DFT results

crystal & case & theory & remark & piezoelectric strain constant d31 [pm/V] & piezoelectric strain constant d32 [pm/V] & piezoelectric strain constant d15 [pm/V] & piezoelectric strain constant d24 [pm/V] \\
\hline
Hf0.75Zr0.25O2:Sc (Pca2₁, 12.5% cation-site substitution, 3.12% of O sites vacant for charge balance) & fully relaxed, one Hf21Zr7Sc4O62 special quasirandom structure (SQS), single-domain, x_1 along the long axis and x_3 along P, with P referenced to fluorite & DFT-PBEsol & not checked against measurements & 2.9 & -4.1 & 1.4 & 11.9 \\